First-principles data

Ba2LuTaO6 (Fm-3m) was studied in G0W0@r²SCAN, before the exciton, where its computed G0W0 band gap without excitonic effects equals 5.56 eV.